Crystal  Case  Theory  net atoms-in-molecules (AIM) charge of the adsorbate [e]  Adsorption-induced work function shift Δφ [eV]  Highest adsorbate normal-mode frequency (harmonic approximation) [cm⁻¹]
adsorbed HI on Mo(110) with preadsorbed PF₃ at 3.6 per nm²  supercell area of 1.12 nm²  rev-vdW-DF2  0.06  -0.33  1809
atomic H adsorbed on Ru(10-15) precovered with 2.4 Me-amd per nm²  1.69 nm² cell, Me-amd: N,N'-dimethylacetamidinate  rev-vdW-DF2  -0.27  0.00  1099